Calculated properties

According to HSE06 hybrid DFT, a near-interface V_Al in a pseudomorphic Al0.5Ga0.5N/GaN(0001) heterostructure (6.0 Å into the Al0.5Ga0.5N from interface 2, the N face, (000-1), of GaN against Al0.5Ga0.5N, at a site bonded to 4 N, Fermi level at the VBM of GaN, against fcc Al) (remark: one site in one model; a broken-symmetry spin state; a hybrid's energy for a metal is a doubtful reference; not checked against measurements) has a formation energy, charge state +1 of 9.18 eV.
According to ωB97X-D3(BJ), the exchange reaction SiHCl(CH2CH3)2(g) + Zn(C2H5)2(g) → SiH(CH2CH3)3(g) + Zn(C2H5)Cl(g) has an entropy of reaction at 298 K and 1 bar of -18.4 J/(mol K) and a ΔZPE of reaction of 2.9 kJ mol⁻¹.
At the LAK on r²SCAN geometries level, an O atom (bonded to 1 In and 2 Ga; 2.62 Å from the defect) at an O vacancy holding one H (charge +1; as H on metal; the missing O was bonded to 3 In and 1 Ga; nearest metals In at 2.1 Å, In at 2.3 Å, In at 2.3 Å, Ga at 2.4 Å and Ga at 3.7 Å) in amorphous In-Ga-Zn oxide (In:Ga:Zn = 3:2:1) (remark: such values missed their lab check; a learned potential made the glass) shows a ¹⁷O C_Q of 4.82 MHz.
At the HSE06 on r²SCAN geometries level, a Ga atom (bonded to 4 O; to 5 O without the defect; 3.94 Å from the defect) at an O vacancy (charge 0; the missing O was bonded to 1 In and 2 Ga; nearest metals In at 1.4 Å, Ga at 1.5 Å, Ga at 2.5 Å, In at 3.4 Å and Ga at 3.6 Å) in amorphous In-Ga mixed oxide with a molar In-to-Ga ratio of 1:5 (remark: such values missed their lab check; a learned potential made the glass) shows a nuclear quadrupole coupling constant C_Q of ⁷¹Ga of -13.3 MHz.
According to DFT (PBEsol), Co at the Σ3 (112)[1-10] symmetric tilt grain boundary in fcc Ir (substituting for Ir, 2.76 solute atoms per nm²) (remark: the functionals differ on the solute's moment) has a magnetic moment at the Co solute site of 1.28 Bohr magnetons.
According to ωB97M-V/SMD//B3LYP-D4 with no outer waters, [Ru(C3H4N2)2(H2O)4]2+ in water (octahedral, singlet, ligand bound by 2 ring N, protonated at ring N ×2; ligand, in any protonation state: imidazole) has a Ru–N(ring) Wiberg bond index of 0.47, a minimum Ru–water Wiberg bond order of 0.23 and a max. WBI(Ru–OH2) of 0.29.
At the LAK on r²SCAN geometries level, a Ga atom (bonded to 4 O; 3.47 Å from the defect) at interstitial H (charge +1; as a hydroxyl; nearest metals Ga at 2.4 Å, Zn at 2.5 Å, Ga at 2.6 Å, Ga at 3.0 Å and Ga at 3.1 Å) in amorphous Ga-Zn mixed oxide with a molar Ga-to-Zn ratio of 2:1 (remark: such values missed their lab check; a learned potential made the glass) shows a nuclear quadrupole coupling constant C_Q of ⁷¹Ga of -15.6 MHz.
At the harmonic transition-state theory on optB88-vdW//rev-vdW-DF2 level, the reaction Rh(C2H4)2(acac)* → Rh(CH3C(O)CHC(CH2)O)(C2H4)2* + H* on Rh(111) precovered with 10.2 Si per nm² (1.57 nm² cell, acac: acetylacetonate) (remark: the same calculation in rev-vdW-DF2 missed its lab check on clean surfaces' barriers; the surface itself rearranges; a bond is so stretched that an adsorbate may be little more than its pieces; an adsorbed state may be short-lived; may be too fast, as any rise to the separated fragments isn't counted) shows a log10 kf(200 °C) in s⁻¹ of 2.3, a log10 kf(300 °C) in s⁻¹ of 4.1 and a log10 kf(400 °C) in s⁻¹ of 5.5.
At the HSE06 hybrid DFT level, diffusion of the Ti_Be-V_Be complex in wurtzite BeO (path: the lowest for long-range travel within one plane, charge 0) (remark: a rival form or path lies close; not checked against measurements) shows a ΔVm (> 0 if the migration barrier rises under compression) of 3.9 Å3, a rate of change of the diffusion barrier with equibiaxial tensile strain in the (001) plane of -231 meV/%, a lower limit over orientations of the slope of hopping barrier versus tensile strain, uniaxial loading along [100] of -158 meV/% and a maximum strain derivative of the migration barrier over orientations, uniaxial stress along [100] (tensile strain positive) of -7 meV/%.
At the r2SCAN meta-GGA level, bismuth impurity on silicon site at an intrinsic (vacancy-type) Frank partial dislocation in Si [#227] (Burgers vector 1/3⟨111⟩, line along ⟨110⟩, fault plane (111), core structure: 5/7 ring, with every atom fourfold, one defect per 15.4 Å of line) shows a dNN(Bi) at the dislocation core, q = +1 of 2.67 angstrom, a Löwdin charge on Bi at the dislocation core in charge state +1 of 0.26 e, a distance from the dislocation core center to the most stable site, q = +1 of 3.6 angstrom and a percentage excess in Voronoi volume, in the pristine core, at its preferred site in charge state +1 of 9.8 %.
According to r²SCAN on HSE06 geometries, F on O's site next to Y on Zr's site in ZrSiO4 [I41/amd] (charge +1, spin 1/2, about C1 symmetry, nucleus: Si with 4 O at 1.62 to 1.66 Å, 3.03 Å from the atom with the most spin) has a net unpaired spin inside the atomic Voronoi polyhedron of -0.005 electrons.
According to RPBE, a Si dangling bond (backed by two Si and one O) near the interface of HfO2 on Si(001) (0.4 Å into the Si from interface 1, the upper (001) face of Si against HfO2, total charge 0, reaction: Si• + HF → Si-F + H) (remark: one path at one site in one model; an end point may not be fully relaxed; not checked against measurements) has a reaction energy ΔEr with non-interacting reactants and non-interacting products of 0.18 eV.
According to r²SCAN+rVV10, layered hexagonal (held flat) AlN with Zn on 8.33% of the cation sites and Zr on 8.33% of the cation sites (clamped to the wurtzite phase's (0001) plane at -3% biaxial strain, one quasi-random Al40Zn4Zr4N48 cell) has an average effective coordination number of N of 3.2 and a mean bond distance of N to its bonded neighbours of 1.791 angstrom.
According to r2SCAN meta-GGA, a vacancy on the P site near the interface of Al2O3 and In-terminated InP (001) (1.9 Å into the InP from interface 2, the lower cation-terminated (001) face of InP against Al2O3, at a site bonded to 4 In) (remark: one site in one model; the same calculation in HSE06 missed its lab check) has an effective electron correlation energy, U_eff, of the defect in charge state -2 of 0.03 eV.
At the r2SCAN meta-GGA level, layered hexagonal (held flat) AlN with Li on 12.5% of the cation sites and Si on 25% of the cation sites (stress-free, one quasi-random Al30Si12Li6N48 cell) (remark: not checked against measurements) shows a relative energy with respect to the wurtzite phase of 234.7 meV per formula unit.
According to r2SCAN meta-GGA, an H on metal at an O vacancy holding one H (charge -1; with two electrons trapped on metals) in amorphous In-Ga mixed oxide with a molar In-to-Ga ratio of 1:1 (remark: such values missed their lab check, which had only other elements; a learned potential made the glass; some sites may ionize in a larger cell; some sites aren't minima in HSE06; some sites include a lasting rearrangement of the glass; most sites are probably less stable than at charge +1) has a mean ²H abs(C_Q), 7 sites bonded to 2 In of 0.054 MHz and a mean abs(C_Q) of ²H over 15 sites coordinated by 1 In and 1 Ga of 0.074 MHz.